Calculated properties

| compound | space group | system | theory | quadrupole coupling constant C<sub>Q</sub>(²⁷Al) [MHz] | atomic spin population (Voronoi partitioning) [electrons] |
|---|---|---|---|---|---|
| wurtzite AlN | P63mc | Ca on Al's site next to Ti on Al's site, charge -1, spin 1/2, about Cs symmetry, nucleus: Al with 4 N at 1.86 to 1.90 Å, 3.15 Å from the atom with the most spin, mean of 2 alike | r2SCAN on HSE06 geometries | 2.29 | 0.006 |
| corundum (aluminium oxide) | - | complex of a substitutional C impurity at the O site and a substitutional C impurity at the O site, charge 0, spin 1, about C1 symmetry, nucleus: Al with 5 O at 1.86 to 2.02 Å and 1 C at 2.05 Å, 2.95 Å from the atom with the most spin | PBEsol on HSE06 geometries | -4.88 | 0.080 |